{"compound": "SiCl2N(CH3)2 adsorbate on NbSi2(10-12), Si-terminated", "method": "RPBE//rev-vdW-DF2", "remark": "the same calculation in rev-vdW-DF2 missed its lab check", "formation energy with gas-phase CH4, NH3, SiH4, HCl and H2 molecules as reference [eV]": 0.12}
{"compound": "a-InGaZnO4", "system": "O atom (bonded to 2 In and 1 Ga; to 2 In, 1 Ga and 1 Zn without the defect; 3.75 Å from the defect) at interstitial H (charge -1; as H on metal; nearest metals Ga at 1.6 Å, Zn at 2.0 Å, Ga at 2.8 Å, In at 3.0 Å and Ga at 3.3 Å)", "method": "HSE06 on r2SCAN geometries", "remark": "such values missed their lab check; a learned potential made the glass; usually not the lowest form at this charge; includes a lasting rearrangement of the glass", "¹⁷O C_Q [MHz]": 5.14}
{"compound": "β-Si3N4(0001) with 6.0 Si-H and 6.0 NH per nm²", "system": "recoil ejection of H from the surface, H recoil perpendicular to and away from the surface, outermost site, 1 H–Si surface bond, cell area 1.50 nm², 0 K", "method": "r2SCAN molecular dynamics", "remark": "not checked against measurements", "est. post-escape outward K.E. of H (recoil energy 4.375 eV) [eV]": 0.14, "est. post-escape outward K.E. of H (recoil energy 6.013 eV) [eV]": 1.83}
{"compound": "Cd on the Al site at the 180° domain boundary on the (10-10) plane in wurtzite AlN", "system": "zigzag-type IDB*, defect charge state -1, defect coverage of one per 93 Å² of wall", "method": "LDA on r2SCAN+rVV10 geometries", "remark": "not checked against measurements; uncorrected for its images' field, which can attract the wall", "binding energy between defect and domain wall, Eb > 0 for attraction [eV]": 0.038, "energy difference between the two domains (absolute value) [eV]": 0.000}
{"compound": "bare Cu(111)", "system": "Mg atom (bonded to 4 C, and to 4 Cu of the surface) of intact adsorbed MgCp2, coverage 1.14 per nm²", "method": "RPBE ΔSCF on r2SCAN+rVV10 geometries", "remark": "not checked against measurements; partly dissociated, with a bond stretched by over 18%; at best metastable, as a reacted form is lower", "core-level Mg 2p3/2 binding-energy shift (relative to Mg bonded to 10 C in gaseous MgCp2, after adding the adsorbate-free surface's work function) [eV]": -1.90}
{"compound": "clean (0001) surface of ruthenium", "system": "methoxo(methyl)bis(methylcyclopentadienyl)hafnium adsorbed on a full inhibitor layer of trimethoxy(propyl)silane (bound by Si(nPr)(OMe)3 → SiC6H15O3* + ½ H2; 1.9 per nm²), less one molecule per cell,, lateral cell area: 1.57 nm²", "method": "transition-state theory on r2SCAN+rVV10", "remark": "not checked against measurements; with estimated vibrations", "Arrhenius parameter Ea of molecular desorption at 250 °C [eV]": 1.87, "log10 of the prefactor of molecular desorption in s⁻¹ at 250 °C": 21.4, "log10 of the first-order rate constant for molecular desorption in s⁻¹ at 150 °C": -0.9, "log10 of the first-order rate constant for molecular desorption in s⁻¹ at 250 °C": 3.3, "log10 of the first-order rate constant for molecular desorption in s⁻¹ at 350 °C": 6.2}
{"compound": "amorphous SiO2 with 4.1 OH per nm²", "system": "reaction O-H* + Ru(acac)3 → O-Ru(acac)2* + Hacac (Ru(acac)3 = tris(acetylacetonato)ruthenium) at a full inhibitor layer of acetic acid (bound by AcOH + OH* → C2H3O2* + H2O; 3.4 per nm²), less one molecule per cell,, 1.45 nm² cell, gas at 10 Pa", "method": "transition-state theory on r2SCAN+rVV10", "remark": "not checked against measurements; crowded by its periodic images; from a constrained structure, not a true saddle; one patch of a glass that a learned potential made; the slab has a lower form; the top may be a constrained point on the way into the layer; with estimated vibrations", "log10 of the site-normalized net reaction rate in s⁻¹ at 150 °C, with competing channels neglected": -12.3, "log10 of the site-normalized net reaction rate in s⁻¹ at 250 °C, with competing channels neglected": -10.9, "log10 of the site-normalized net reaction rate in s⁻¹ at 350 °C, with competing channels neglected": -9.9}
{"compound": "bare Mo(110)", "system": "reaction MoO2Cl2 → MoO2Cl* + Cl* at a full inhibitor layer of (diethylamino)trimethylsilane (bound by SiMe3(NEt2) → C4H10N* + SiC3H9*; 1.3 per nm²), 1.54 nm² cell, gas at 10 Pa", "method": "transition-state theory on rev-vdW-DF2//r2SCAN+rVV10", "remark": "not checked against measurements; a lower path may exist; from a constrained structure, not a true saddle; the inhibitors move aside, over an unknown barrier; the top may be a constrained point on the way into the layer; with estimated vibrations", "log10 of the site-normalized net reaction rate in s⁻¹ at 250 °C, with competing channels neglected": 1.3, "log10 of the site-normalized net reaction rate in s⁻¹ at 400 °C, with competing channels neglected": 0.9, "log10 of the site-normalized net reaction rate in s⁻¹ at 550 °C, with competing channels neglected": 0.7}
{"compound": "slab model of the monoclinic ZrO2 (110) surface (P21/c, free-standing, 8 cation layers)", "system": "εxx = εyy = -1.5%, clean slab", "method": "HSE06 on r2SCAN+rVV10 geometries", "remark": "not checked against measurements; the k-mesh can miss a band edge", "electron affinity E_vac − EC (bulk EC, avg. of both faces) [eV]": 1.45}
{"compound": "4H-carborundum", "space_group": "P63mc", "system": "P–vacancy complex (P_C–V_C), 4H polytype, charge -1, on the C site with 4 Si at 1.88 to 1.90 Å, atom: P with 4 Si at 2.15 to 2.28 Å, part of the defect", "method": "HSE06 ΔSCF on r2SCAN geometries", "remark": "such values missed their lab check, which had only other elements", "P 2p core-level binding energy shift relative to substitutional P on the Si site in charge state +1 [eV]": -4.30}
{"compound": "OsAl", "space_group": "Pm-3m", "system": "C bound to the Al vacancy, C with 4 Os and 1 Al neighbors", "method": "r2SCAN", "C vibrational energy ħω (lowest of three modes, frozen host lattice) [meV]": 64, "intermediate ħω of the three localized C modes in a rigid host lattice [meV]": 70, "highest of the three localised-mode energies of carbon (frozen host) [meV]": 70}
{"compound": "elemental silicon", "system": "As–C complex (As_Si–C_i), charge 0, spin 1/2, about Cs symmetry, nucleus: C with 2 Si at 1.85 to 1.86 Å and 1 As at 1.90 Å, part of the defect and with the most spin", "method": "r2SCAN on HSE06 geometries", "remark": "sensitive to the k-mesh", "Voronoi spin population of the atom [electrons]": 0.613}
{"compound": "CO(ads) on Rh(111)", "method": "rev-vdW-DF2", "ΔZPE of adsorption [eV]": 0.05, "sum of net atomic Bader charges over the adsorbate [e]": -0.33, "ΔΦ upon adsorption (1 adsorbate per 1.01 nm²) [eV]": 0.34, "highest harmonic vibrational frequency of the adsorbate [cm-1]": 1731}
{"compound": "iridium", "space_group": "Fm-3m", "system": "[110] compression with full transverse and shear relaxation", "method": "r2SCAN", "remark": "past the first instability in r2SCAN", "true compressive stress at 12% compression [GPa]": 127.7, "true compressive stress at 14% compression [GPa]": 157.1, "true compressive stress at 16% compression [GPa]": 184.9, "true compressive stress at 17.4% compression [GPa]": 193.8, "true compressive stress at 18% compression [GPa]": 189.9, "true compressive stress at 18.5% compression [GPa]": 175.3}
{"compound": "tantalum(IV) carbide", "space_group": "Fm-3m", "system": "Ni at the C position (Ni_C)", "method": "r2SCAN", "remark": "not checked against measurements", "solution energy of Ni relative to bulk Ni and diamond [eV]": 2.53}
{"compound": "Gd,Ta-codoped polar orthorhombic Hf0.5Zr0.5O2 (Pca2₁) with 6.25% Gd and 6.25% Ta on the cation sites", "system": "zero stress, one Hf14Zr14Gd2Ta2O64 SQS supercell, coherent switching path through the t-phase", "method": "PBEsol", "remark": "the same calculation in r2SCAN+rVV10 missed its lab check; probably an upper bound; real films switch at far lower fields", "homogeneous-switching coercive field from the path's steepest slope, forward [MV/cm]": 12.9, "Ec,int from the path's maximum slope, backward direction [MV/cm]": 11.9}
{"compound": "Al3Ni", "space_group": "Pnma", "system": "jump of one host Al atom into a neighboring Al vacancy, 2.72 Å jump with fractional vector -0.34, 0.11, 0.27, from the 8d Al site to an equivalent one", "method": "LAK + a wind-force scattering model", "remark": "the same calculation in r2SCAN missed its lab check; its sign is often wrong in transition metals", "electromigration wind-force coefficient K, Z*_wind × ρ, with j parallel to the jump vector (negative = force in the direction of electron flow) [μΩ·cm]": -122}
{"compound": "freestanding (101)-oriented HfO2 thin film 7 cation layers thick, cut from the ferroelectric orthorhombic Pca2_1 phase", "system": "polar axis ∥ c, adsorbate-free", "method": "r2SCAN+rVV10", "remark": "not checked against measurements; includes the effect of the field from its faces' net charge; it may have no barrier to the lower form; only metastable", "excess normal force per unit width per face along the 5.01 Å cell edge (positive in tension) [N/m]": -2.91, "excess stress per surface transverse to the 5.01 Å cell edge (positive values tensile) [N/m]": 2.91, "magnitude of the excess shear stress per face along the 5.01 Å cell edge [N/m]": 0.09}
{"compound": "S at the Ir/TiN coincidence phase boundary with (111) planes facing each other and Ti-terminated TiN", "system": "interfacial solute density of one atom per 1.02 nm², 16:13 surface cells in coincidence at 13.9°, TiN side strained by 0.8% and 0.8%", "method": "PBEsol", "remark": "not checked against measurements; an idealized interface, with no sites tried inside the TiN", "energy change on moving the solute from a substitutional site in bulk Ir to the most stable segregation site [eV]": -1.01}
{"compound": "Si–O bond cleavage in SiH2(OH)–OSiH3 (HSQ cluster model) by HF in aqueous solution", "system": "3 additional explicit H₂O, etchant at 1 mol L⁻¹, associative reaction path", "method": "DLPNO-CCSD(T)/CBS//B3LYP-D4 plus ωB97M-V/SMD solvation", "remark": "this method missed its lab check", "relative Gibbs energy of the pre-reactive complex (25 °C, separated reactants as zero) [kJ/mol]": 24.7, "Gibbs activation energy ΔG‡ of TS1 measured from the separate reactants (2 H transfers with formation of the Si-F bond, 25 °C) [kJ/mol]": 60.1, "Gibbs energy change from the separated reactants to the first intermediate (adduct) at 25 °C [kJ/mol]": 50.3, "Gibbs free energy of the second intermediate (adduct) relative to the separated reactants at 25 °C [kJ/mol]": 35.0, "free energy of the product complex with respect to the isolated reactants at 25 °C [kJ/mol]": 18.4}
{"compound": "gas-phase reaction Co(EtCp)2 → Co + [CH3][CH2][C]1[CH][CH][CH][CH]1[CH]1[CH][CH][CH][C]1[CH2][CH3]", "method": "transition-state theory on r2SCAN-D4//PBE0-D3(BJ) with Lindemann falloff", "remark": "the same calculation in ωB97M-V missed its lab check on main-group rates; the saddle lies below the separated products; a ground state's spin is unsure; a bond opens before this saddle, over an unknown barrier; the products need a change of spin", "log10 of the upper-bound rate coefficient in s⁻¹ (300 °C, 100 Pa N2 buffer gas)": -26.2}
{"compound": "2H-tungsten(IV) sulfide", "space_group": "P63/mmc", "system": "Ba at the W position (Ba_W), atoms exchanged with reservoirs of the pure elements", "method": "r2SCAN+rVV10 with HSE06 band edges", "remark": "not converged with the cell's size; not checked against measurements", "formation energy ΔEf with the Fermi level at the center of the bandgap [eV]": 5.32, "equilibrium charge state for a mid-gap Fermi level [e]": -1}
{"compound": "zincblende boron nitride", "system": "F interstitial (F_i), N_defect = 1e20 cm^-3, charge state +1, free-carrier scattering omitted", "method": "HSE06 (partly with r2SCAN force constants) + T-matrix and Boltzmann transport", "remark": "the same calculation in r2SCAN missed its lab check on dopants that give free carriers; the defect's scattering is probably a little low; from a small supercell, whose images affect the defect strongly", "⟨τph-def⁻¹⟩ at 3 THz [ns⁻¹]": 0.25, "⟨τph-def⁻¹⟩ at 4 THz [ns⁻¹]": 120, "⟨τph-def⁻¹⟩ at 6 THz [ns⁻¹]": 2.5, "⟨τph-def⁻¹⟩ at 8 THz [ns⁻¹]": 11, "⟨τph-def⁻¹⟩ at 12 THz [ns⁻¹]": 68, "⟨τph-def⁻¹⟩ at 16 THz [ns⁻¹]": 81}
{"compound": "a-Al2O3 with a surface OH coverage of 7.2 per nm²", "system": "tetrakis(ethylmethylamido)hafnium adsorbed, 10 Pa gas pressure, 2.22 nm² cell", "method": "transition-state theory on ωB97M-V//r2SCAN+rVV10", "remark": "not checked against measurements; includes a surface proton's move; one patch of a glass that a learned potential made; the slab has a lower form", "base-10 logarithm of the equilibrium fractional coverage of the intact adsorbate at 250 °C, without reactions": -3.0}
{"compound": "NbBr5 + HCl → NbBr4Cl + HBr (gas-phase protonolysis)", "method": "CCSD(T)//ωB97X-D3(BJ)", "remark": "the same calculation in ωB97M-V missed its lab check on activation energies; its basis overbinds saddles with such heavy atoms, so the barrier is probably too low", "ΔH‡(298 K) relative to separated reactants on the singlet surface [kJ/mol]": 19.6}
{"compound": "the aqueous cleavage of the Sn-O bond of Sn(OH)2F-OSn(OH)3 (a cluster model of SnO2) by F⁻", "system": "3 further explicit waters, etchant at 1 mol/L, a path on which the metal first binds the new group", "method": "LC-ωPBE-D3(BJ)/SMD//B3LYP-D4", "remark": "this method missed its lab check; the change with temperature is unreliable; the metal has fewer neighbors than in many solids, so may react far more easily than its film; the metal may hold too few waters; ωB97M-V's barriers on metals are below measured ones; forms with a further bridge, which can be much lower, were left out", "common logarithm of the transition-state theory (TST) rate per bond per second in 1 molar etchant at 80 °C": 4.7}
{"compound": "exchange reaction NbCl5(g) + Si2H6(g) → NbHCl4(g) + SiH3SiH2Cl(g)", "method": "PBE0-D3(BJ)//ωB97X-D3(BJ)", "remark": "not checked against measurements", "ΔHr(T = 298 K) [kJ/mol]": 17.4}
{"compound": "amorphous In-Zn oxide (In:Zn = 1:5)", "system": "hydroxyl's H at interstitial H (charge -1; with two electrons trapped on metals)", "method": "r2SCAN", "remark": "such values missed their lab check, which had only other elements; a learned potential made the glass; most sites may ionize in a larger cell; some sites include a lasting rearrangement of the glass; most sites are probably less stable than at charge +1", "avg. absolute ²H QCC (C_Q, 8 sites) [MHz]": 0.222, "magnitude of the ²H NQCC C_Q, lowest of 8 sites [MHz]": 0.145, "maximum magnitude of the ²H quadrupolar coupling constant C_Q over 8 sites [MHz]": 0.300, "²H NQCC (C_Q) magnitude scatter (1σ, N = 8 sites) [MHz]": 0.060, "mean abs(C_Q) for ²H over the 3 sites whose O is coordinated to 1 In + 2 Zn [MHz]": 0.230, "size of the quadrupole coupling C_Q of ²H (mean over the 3 sites where its O is bonded to 3 Zn) [MHz]": 0.196}
{"compound": "clean (110) surface of tungsten", "system": "H2 adsorbed on a full inhibitor layer of butylphosphonic acid (bound by BuPO3H2 → PC4H10O3* + ½ H2; 5.4 per nm²), 10 Pa gas pressure, 1.48 nm² cell", "method": "transition-state theory on rev-vdW-DF2//r2SCAN+rVV10", "remark": "r2SCAN+rVV10 missed its lab check on layers' densities and losses", "base-10 logarithm of the equilibrium fractional coverage of the intact adsorbate at 250 °C, without reactions": -11.4}